{"compound": "orthorhombic ordered Mg0.75Cd0.25O", "space_group": "Pmm2", "method": "DFT-PBEsol", "polycrystalline transverse sound velocity [km s⁻¹]": 3.305, "θD from elastic constants [K]": 478.9}
{"compound": "orthorhombic CaO3", "space_group": "Aea2", "method": "DFT-PBEsol", "polycrystalline transverse sound velocity [km s⁻¹]": 2.961, "θD from elastic constants [K]": 433.2}
{"compound": "GaAl3N3P", "space_group": "Cm", "method": "DFT-HSE06", "polycrystalline transverse sound velocity [km s⁻¹]": 4.863, "θD from elastic constants [K]": 688.1}
{"compound": "tetragonal TaMoNb4W6", "space_group": "I4/mmm", "method": "SG4", "polycrystalline transverse sound velocity [km s⁻¹]": 2.654, "θD from elastic constants [K]": 348.8}
{"compound": "monoclinic Ag2CdSnSe3S", "space_group": "Pm", "method": "PET-OMAD-S (machine-learned potential)", "polycrystalline transverse sound velocity [km s⁻¹]": 1.265, "θD from elastic constants [K]": 143.4}
{"compound": "triclinic Na2InSbI5Br", "space_group": "P1", "method": "MACE-MPA-0 (machine-learned potential)", "polycrystalline transverse sound velocity [km s⁻¹]": 1.039, "θD from elastic constants [K]": 100.2}
{"compound": "tetragonal SnPbTe2", "space_group": "P4/mmm", "method": "PET-OMAD-S (machine-learned potential)", "polycrystalline transverse sound velocity [km s⁻¹]": 1.678, "θD from elastic constants [K]": 175.0, "expt.": "Pb0.50Sn0.50Te (alloy, NaCl type, Fm-3m): Debye temperature 181.7 K (6.8e+19 carriers per cm³, from elastic constants)"}
{"compound": "orthorhombic Ba2Ag2SO3", "space_group": "Fmmm", "method": "DFT-HSE06", "polycrystalline transverse sound velocity [km s⁻¹]": 2.313, "θD from elastic constants [K]": 287.0}
{"compound": "rhombohedral Zr3TeSe2", "space_group": "R32", "method": "DFT-HSE06", "polycrystalline transverse sound velocity [km s⁻¹]": 3.165, "θD from elastic constants [K]": 378.1}
{"compound": "Cu2InAlSe3S", "space_group": "P1", "method": "PET-MAD-S 1.6 (machine-learned potential)", "polycrystalline transverse sound velocity [km s⁻¹]": 2.242, "θD from elastic constants [K]": 266.2}
{"compound": "Ra3BaO4", "space_group": "Cmmm", "method": "HISS+SOC", "polycrystalline transverse sound velocity [km s⁻¹]": 2.088, "θD from elastic constants [K]": 245.9}
{"compound": "monoclinic Co4Al4SiGe", "space_group": "C2/m", "method": "PET-OMat-S (machine-learned potential)", "polycrystalline transverse sound velocity [km s⁻¹]": 3.912, "θD from elastic constants [K]": 546.5}
{"compound": "monoclinic Li2Al2SSe3", "space_group": "C2", "method": "DFT-PBEsol", "polycrystalline transverse sound velocity [km s⁻¹]": 2.384, "θD from elastic constants [K]": 283.3}
{"compound": "orthorhombic ScHf4Ti", "space_group": "Amm2", "method": "PET-OMAD-S (machine-learned potential)", "polycrystalline transverse sound velocity [km s⁻¹]": 1.842, "θD from elastic constants [K]": 222.5}
{"compound": "CaSn5Te6", "space_group": "C2/m", "method": "DFT-PBEsol", "polycrystalline transverse sound velocity [km s⁻¹]": 2.095, "θD from elastic constants [K]": 219.7}
{"compound": "Ti6Al3C2N", "space_group": "Cm", "method": "MACE-MPA-0 (machine-learned potential)", "polycrystalline transverse sound velocity [km s⁻¹]": 4.702, "θD from elastic constants [K]": 649.4}